DFT results

## Co3Pt3Ni2 (Fmmm)
GGA-PBEsol results
average volume per atom: 12.4 Å³/atom

## In3AuSb4 (I-42m, No. 121)
HSE06 hybrid DFT results
average DOS within approximately ±0.2 eV of the Fermi level: 0.427 states/eV per atom

## CdAl4P4Se (R3m)
MACE-MPA-0 (machine-learned potential) results
lowest q = 0 optical phonon frequency ν_opt (minus sign if imaginary): 43.57 cm^-1

## VHfTaC3 (P-3m1, No. 164)
r2SCAN meta-GGA results
average DOS within approximately ±0.4 eV of the Fermi level: 0.320 states/eV per atom

## Mg2BeZn3Te6 (P3m1, No. 156)
r2SCAN meta-GGA results
heat of formation: -0.67 eV/atom

## PtHgF6 (R-3, No. 148)
revM11 results
computed minimum direct energy gap: 9.834 eV

## shcherbinaite (vanadia), (100) biaxial strain, ε = -3%
PBEsol+DMFT results
largest paramagnetic-state d-shell local moment at long times: 0.000 μB
instantaneous d-shell moment (maximum over sites): 1.460 μB

## FeBe3 (P4/mmm, No. 123), -0.8% uniaxial deformation along [110]
r2SCAN+SOC results
remark: not the ground state
magnetic moment: 0.00 μ_B/atom

## Zr2CoSi2 (C2/m), +0.8% uniaxial strain along [010]
HISS results
average volume per atom: 15.6 Å³/atom

## YScAu2Ge2 (P3m1, No. 156), (0001) biaxial strain, ε = +1.6%
r2SCAN meta-GGA results
relative change in the (0001) interplanar spacing: -1.287 %

## Hf2VPt (P4/mmm, No. 123)
GGA-PBEsol results
heat of formation: -0.51 eV/atom

## Ir4Sb3AsSe4 (R3)
WC results
directionally averaged hole effective mass (harmonic mean): 0.416 m_e

## Ba2TeI2 (R-3m, No. 166)
optB88-vdW results
average volume per atom: 48.3 Å³/atom

## CsKH2Br4 (I422, No. 97)
HSE06 hybrid DFT results
crystal density: 3.103 g/cm³
average nearest-neighbor distance: 2.191 Å
a: 7.656 Å
cell parameter along the c axis: 9.014 Å
mean first-shell distance at the Br site: 1.700 Å

## Mg2PbS3 (P-3m1, No. 164), (0001) biaxial strain, ε = -1%
GGA-PBEsol results
lowest q = 0 optical phonon frequency ν_opt (minus sign if imaginary): 74.95 cm^-1
average lattice thermal conductivity at 300 K: 2.753 W/m-K
in-plane (⊥ c) lattice thermal conductivity at 300 K: 2.869 W/m-K
phonon thermal conductivity along the c-axis at 300 K: 2.522 W/m-K
average lattice thermal conductivity of the isotopically pure crystal at 300 K: 2.773 W/m-K

## Cd4HgS4Te (Imm2, No. 44)
GGA-PBEsol results
Voigt–Reuss–Hill shear modulus: 15.98 GPa
Hill Young's modulus EH: 43.78 GPa
Poisson's ratio (Voigt–Reuss–Hill average): 0.370
polycrystalline longitudinal elastic wave velocity vl: 3.696 km s⁻¹
S-wave velocity of the polycrystalline material: 1.679 km s⁻¹

## La2Ni3Ge (R-3m)
rSCAN results
remark: doubtful: it includes the strain energy of another functional's geometry
heat of formation: -0.39 eV/atom

## In2SnTe2S3 (P1, No. 1)
r2SCAN meta-GGA results
Voigt–Reuss–Hill shear modulus: 8.31 GPa
Hill Young's modulus EH: 21.08 GPa
ω_max(Γ) of the simulation cell: 367.2 cm^-1
Poisson's ratio (Voigt–Reuss–Hill average): 0.269
polycrystalline longitudinal elastic wave velocity vl: 2.534 km s⁻¹
S-wave velocity of the polycrystalline material: 1.425 km s⁻¹

## C11b Ti2Pd
GGA-PBEsol results
heat of formation: -0.46 eV/atom

## Ba2Rh (Fm-3m, No. 225), fixed Sr2Rh cell
r2SCAN meta-GGA results
lowest q = 0 optical phonon frequency ν_opt (minus sign if imaginary): 84.73 cm^-1

## ZrIr2Cu (P4/mmm, No. 123)
r2SCAN meta-GGA results
remark: without LO-TO splitting
highest-frequency Γ mode without LO–TO splitting: 219 cm^-1

## CaIrGaSi (R3m, No. 160)
PET-OMAD-S (machine-learned potential) results
Voigt–Reuss–Hill shear modulus: 26.88 GPa
Hill Young's modulus EH: 73.02 GPa
single-crystal elastic constant C11: 161.3 GPa
single-crystal elastic constant C12: 114.5 GPa
single-crystal elastic constant C13: 58.70 GPa
single-crystal elastic constant C33: 79.79 GPa

## cinnabar-type cadmium telluride, (10-10) biaxial strain, ε = +1.2%
GGA-PBEsol results
cell parameter along the c axis: 10.39 Å
crystal density: 6.504 g/cm³
average nearest-neighbor distance: 2.842 Å
distance from cadmium to the closest atom in its first coordination shell: 2.841 Å
first-shell Cd bond distance (max.): 2.857 Å
relative change in the (10-10) interplanar spacing: -1.280 %
expt.: unstrained CdTe (zincblende, F-43m): density 5.87 g/cm³

## Co2TaSi3 (P-4m2, No. 115)
PBEsol+DMFT results
largest paramagnetic-state d-shell local moment at long times: 0.039 μB
instantaneous d-shell moment (maximum over sites): 1.343 μB
quasiparticle mass enhancement 1/Z: 1.081

## In2Ga3As3Bi2 (R3m)
PET-OMat-S (machine-learned potential) results
heat of formation: -0.09 eV/atom

## HfPtPd2 (P4/mmm, No. 123)
HSE06 hybrid DFT results
remark: without LO-TO splitting
highest-frequency Γ mode without LO–TO splitting: 199 cm^-1

## Au3TaSe4 (P-43m, No. 215)
DFT-LDA results
single-crystal elastic constant C44: 14.05 GPa
Poisson's ratio (Voigt–Reuss–Hill average): 0.294
polycrystalline longitudinal elastic wave velocity vl: 2.703 km s⁻¹
S-wave velocity of the polycrystalline material: 1.460 km s⁻¹
Debye characteristic temperature from elastic data: 162.9 K

## HfZr2 (P-62m, No. 189)
HSE06 hybrid DFT results
average DOS within approximately ±0.2 eV of the Fermi level: 0.580 states/eV per atom

## Ti4AlSnC2 (P-6m2, No. 187)
optB88-vdW results
remark: doubtful: it includes the strain energy of another functional's geometry
heat of formation: -0.76 eV/atom

## FeGe3Se2Te2 (Cm, No. 8)
GGA-PBEsol results
remark: not the ground state
magnetic moment: 0.46 μ_B/atom

## Lu2Mn3NiSn4 (C222, No. 21)
DFT-LDA results
remark: doubtful: it includes the strain energy of another functional's geometry
heat of formation: -0.03 eV/atom

## BaTlS6I (P-6m2, No. 187)
HSE06 hybrid DFT results
heat of formation: -0.48 eV/atom